| formula | system | functional | remark | result |
|---|---|---|---|---|
| amorphous 1:2:1 indium-gallium-zinc oxide | O atom (bonded to 2 In and 2 Ga at 1.97 to 2.46 Å), pristine, quenched model 7 | r²SCAN | such values missed their lab check; a learned potential made the glass | ¹⁷O QCC (C_Q) -2.00 MHz; quadrupolar asymmetry parameter ηQ 0.52 |
| amorphous 2:1:3 indium-gallium-zinc oxide | O atom (of a hydroxyl; neighbours Zn at 2.01 Å (which has 4 O), Zn at 2.05 Å (4 O), In at 2.42 Å (5 O); H at 0.997 Å; 1.0 Å from the defect) at an O vacancy holding two H (charge +2; as one H on metal and a hydroxyl; the missing O was bonded to 2 In and 2 Zn; nearest metals In at 2.1 Å, In at 2.2 Å, Zn at 2.6 Å, Zn at 3.1 Å and Zn at 3.2 Å) | HSE06 on r2SCAN geometries | such values missed their lab check; a learned potential made the glass | ¹⁷O QCC (C_Q) -4.27 MHz; quadrupolar asymmetry parameter ηQ 0.28 |
| amorphous 2:3:1 indium-gallium-zinc oxide | O atom (bonded to 3 In; 2.81 Å from the defect) at an O vacancy (charge +2; the missing O was bonded to 4 In; nearest metals In at 2.2 Å, In at 2.4 Å, In at 2.6 Å, Ga at 2.7 Å and In at 2.8 Å) | r²SCAN | such values missed their lab check; a learned potential made the glass | ¹⁷O QCC (C_Q) 5.58 MHz; quadrupolar asymmetry parameter ηQ 0.13 |
| amorphous 1:1:4 indium-gallium-zinc oxide | O atom (bonded to 1 Ga and 3 Zn; 3.31 Å from the defect) at an O vacancy with one H 3.8 Å away (charge -1; as H on metal; the missing O was bonded to 1 In, 1 Ga and 2 Zn; the metals nearest to the vacant site are Zn at 1.6 Å, In at 1.6 Å, Zn at 2.1 Å, Zn at 2.4 Å and Ga at 2.9 Å) | HSE06 on r2SCAN geometries | such values missed their lab check; a learned potential made the glass; it may ionize in a larger cell; metals trap two of the electrons, and in HSE06 such forms are almost never as stable as charge +1; the sign means little, as η is near 1 | ¹⁷O QCC (C_Q) -2.31 MHz |
| amorphous indium zinc oxide with an atomic In:Zn ratio of 2:1 | O atom (bonded to 2 In and 2 Zn at 1.98 to 2.26 Å), pristine, quenched model 6 | HSE06 on r2SCAN geometries | such values missed their lab check; a learned potential made the glass | ¹⁷O QCC (C_Q) -3.58 MHz |
| amorphous 1:4:1 indium-gallium-zinc oxide | O atom (bonded to 1 In and 2 Ga; 2.75 Å from the defect) at an O vacancy holding two H (charge 0; as two H on metals; the missing O was bonded to 3 Ga and 1 Zn; nearest metals Ga at 1.7 Å, Ga at 2.0 Å, Ga at 2.4 Å, Zn at 2.7 Å and Ga at 3.5 Å) | HSE06 on r2SCAN geometries | such values missed their lab check; a learned potential made the glass | ¹⁷O QCC (C_Q) 3.95 MHz |
| amorphous indium gallium oxide with an atomic In:Ga ratio of 1:2 | O atom (bonded to 3 Ga; 3.87 Å from the defect) at an O vacancy (charge 0; the missing O was bonded to 1 In and 2 Ga; nearest metals In at 1.6 Å, Ga at 1.7 Å, Ga at 2.4 Å, Ga at 3.2 Å and Ga at 3.7 Å) | r²SCAN | such values missed their lab check; a learned potential made the glass | ¹⁷O QCC (C_Q) 6.66 MHz; quadrupolar asymmetry parameter ηQ 0.23 |
| amorphous gallium zinc oxide with an atomic Ga:Zn ratio of 2:1 | O atom (of a hydroxyl; neighbours Ga at 2.00 Å (which has 5 O), Ga at 2.14 Å (5 O), Zn at 2.15 Å (4 O); H at 0.976 Å; 0.98 Å from the defect) at interstitial H (charge -1; as a hydroxyl; nearest metals Ga at 2.5 Å, Zn at 2.6 Å, Ga at 2.7 Å, Zn at 2.7 Å and Zn at 2.9 Å) | r²SCAN | such values missed their lab check; a learned potential made the glass; metals trap two of the electrons; includes a lasting rearrangement of the glass | ¹⁷O QCC (C_Q) -5.75 MHz; quadrupolar asymmetry parameter ηQ 0.46 |
| amorphous In-Ga oxide (In:Ga = 3:1) | O atom (bonded to 4 In; 3.56 Å from the defect) (the higher in coupling of 2 such) at an O vacancy (charge 0; the missing O was bonded to 2 In and 1 Ga; nearest metals In at 1.9 Å, In at 2.1 Å, Ga at 2.1 Å, In at 3.4 Å and In at 3.5 Å) | LAK on r2SCAN geometries | such values missed their lab check; a learned potential made the glass; it may ionize in a larger cell | ¹⁷O QCC (C_Q) -1.47 MHz |
| amorphous 10:1:1 indium-gallium-zinc oxide | O atom (bonded to 4 In; 3.06 Å from the defect) at an O vacancy (charge 0; the missing O was bonded to 3 In; nearest metals In at 2.1 Å, In at 2.2 Å, In at 2.8 Å, In at 3.6 Å and In at 3.6 Å) | HSE06 on r2SCAN geometries | such values missed their lab check; a learned potential made the glass; it may ionize in a larger cell; includes a lasting rearrangement of the glass | ¹⁷O QCC (C_Q) 3.04 MHz |
| amorphous In-Ga-Zn oxide (In:Ga:Zn = 3:1:1) | O atom (bonded to 2 In and 1 Ga; 3.00 Å from the defect) at interstitial H (charge -1; as H on metal; nearest metals Zn at 1.6 Å, In at 2.3 Å, In at 2.6 Å, Zn at 3.7 Å and Ga at 3.7 Å) | LAK on r2SCAN geometries | such values missed their lab check; a learned potential made the glass; usually not the lowest form at this charge; includes a lasting rearrangement of the glass | ¹⁷O QCC (C_Q) 4.20 MHz |
| amorphous gallium zinc oxide with an atomic Ga:Zn ratio of 1:5 | O atom (bonded to 4 Zn; 3.21 Å from the defect) at an O vacancy holding one H (charge -1; as H on metal; the missing O was bonded to 2 Ga and 1 Zn; nearest metals Ga at 1.6 Å, Zn at 2.0 Å, Ga at 2.9 Å, Zn at 3.0 Å and Zn at 3.3 Å) | HSE06 on r2SCAN geometries | such values missed their lab check; a learned potential made the glass; metals trap two of the electrons, and in HSE06 such forms are almost never as stable as charge +1 | ¹⁷O QCC (C_Q) -2.50 MHz |
| amorphous indium zinc oxide with an atomic In:Zn ratio of 1:3 | O atom (bonded to 1 In and 3 Zn; 2.86 Å from the defect) at interstitial H (charge -1; as H on metal; nearest metals Zn at 1.5 Å, Zn at 1.8 Å, Zn at 2.1 Å, Zn at 2.7 Å and Zn at 3.1 Å) | r²SCAN | such values missed their lab check; a learned potential made the glass; usually not the lowest form at this charge | ¹⁷O QCC (C_Q) -2.02 MHz; quadrupolar asymmetry parameter ηQ 0.86 |
| amorphous indium zinc oxide with an atomic In:Zn ratio of 5:1 | O atom (bonded to 2 In and 2 Zn; 3.10 Å from the defect) at an O vacancy holding one H (charge +1; as H on metal; the missing O was bonded to 2 In and 1 Zn; nearest metals Zn at 1.9 Å, In at 2.2 Å, In at 2.6 Å, Zn at 2.7 Å and In at 3.3 Å) | HSE06 on r2SCAN geometries | such values missed their lab check; a learned potential made the glass; includes a lasting rearrangement of the glass | ¹⁷O QCC (C_Q) -3.83 MHz |
| amorphous indium zinc oxide with an atomic In:Zn ratio of 1:2 | O atom (bonded to 1 In and 3 Zn; 3.15 Å from the defect) at an O vacancy (charge 0; the missing O was bonded to 2 In and 1 Zn; nearest metals Zn at 1.6 Å, In at 1.7 Å, In at 1.8 Å, In at 3.3 Å and Zn at 3.6 Å) | HSE06 on r2SCAN geometries | such values missed their lab check; a learned potential made the glass | ¹⁷O QCC (C_Q) 2.40 MHz |
| amorphous indium gallium oxide with an atomic In:Ga ratio of 1:5 | O atom (bonded to 1 In and 2 Ga; 3.37 Å from the defect) at an O vacancy (charge +2; the missing O was bonded to 3 Ga; nearest metals Ga at 2.2 Å, Ga at 2.3 Å, Ga at 2.3 Å, Ga at 3.4 Å and In at 3.4 Å) | HSE06 on r2SCAN geometries | such values missed their lab check; a learned potential made the glass; the sign means little, as η is near 1 | ¹⁷O QCC (C_Q) -5.65 MHz |
| amorphous In-Ga-Zn oxide (In:Ga:Zn = 3:2:1) | O atom (bonded to 2 In, 1 Ga and 1 Zn at 1.89 to 2.28 Å), defect-free, quenched sample 5 | HSE06 on r2SCAN geometries | such values missed their lab check; a learned potential made the glass | ¹⁷O QCC (C_Q) -2.65 MHz |
| amorphous 5:1:3 indium-gallium-zinc oxide | O atom (bonded to 1 In, 1 Ga and 1 Zn; 3.28 Å from the defect) at an O vacancy holding one H (charge -1; as H on metal; the missing O was bonded to 2 In, 1 Ga and 1 Zn; nearest metals Ga at 1.8 Å, In at 2.1 Å, In at 2.2 Å, Zn at 2.2 Å and In at 3.5 Å) | HSE06 on r2SCAN geometries | such values missed their lab check; a learned potential made the glass; it may ionize in a larger cell; metals trap two of the electrons, and in HSE06 such forms are almost never as stable as charge +1 | ¹⁷O QCC (C_Q) 4.63 MHz |
| amorphous In-Ga oxide (In:Ga = 1:1) | O atom (bonded to 4 In at 2.10 to 2.59 Å), defect-free, quenched sample 5 | r²SCAN | such values missed their lab check; a learned potential made the glass | ¹⁷O QCC (C_Q) 4.54 MHz; quadrupolar asymmetry parameter ηQ 0.49 |
| amorphous gallium zinc oxide with an atomic Ga:Zn ratio of 1:1 | O atom (bonded to 2 Ga and 1 Zn; 3.18 Å from the defect) at an O vacancy holding one H (charge +1; as H on metal; the missing O was bonded to 1 Ga and 2 Zn; nearest metals Zn at 2.0 Å, Ga at 2.1 Å, Zn at 2.3 Å, Ga at 2.9 Å and Ga at 3.2 Å) | LAK on r2SCAN geometries | such values missed their lab check; a learned potential made the glass | ¹⁷O QCC (C_Q) -3.47 MHz |
| amorphous Ga2O3 | O atom (bonded to 4 Ga at 1.91 to 2.28 Å), pristine, quenched model 6 | HSE06 on r2SCAN geometries | such values missed their lab check; a learned potential made the glass | ¹⁷O QCC (C_Q) 3.98 MHz |
| amorphous Ga-Zn oxide (Ga:Zn = 5:1) | O atom (bonded to 1 Ga and 3 Zn at 1.79 to 2.38 Å), defect-free, quenched sample 6 | r²SCAN | such values missed their lab check; a learned potential made the glass | ¹⁷O QCC (C_Q) -3.73 MHz; quadrupolar asymmetry parameter ηQ 0.60 |
| amorphous In-Zn oxide (In:Zn = 1:1) | O atom (bonded to 4 In; 2.74 Å from the defect) at interstitial H (charge -1; as H on metal; nearest metals In at 1.9 Å, Zn at 2.0 Å, In at 2.2 Å, In at 3.0 Å and In at 3.4 Å) | r²SCAN | such values missed their lab check; a learned potential made the glass; usually not the lowest form at this charge; includes a lasting rearrangement of the glass | ¹⁷O QCC (C_Q) 2.25 MHz; quadrupolar asymmetry parameter ηQ 0.73 |
| amorphous In-Ga-Zn oxide (In:Ga:Zn = 1:3:6) | O atom (bonded to 4 Zn; 3.11 Å from the defect) at an O vacancy holding one H (charge -1; as H on metal; the missing O was bonded to 1 Ga and 2 Zn; nearest metals Ga at 1.8 Å, Zn at 1.9 Å, Zn at 2.5 Å, Ga at 2.9 Å and Zn at 3.4 Å) | LAK on r2SCAN geometries | such values missed their lab check; a learned potential made the glass; it may ionize in a larger cell; metals trap two of the electrons, and in HSE06 such forms are almost never as stable as charge +1 | ¹⁷O QCC (C_Q) -2.21 MHz |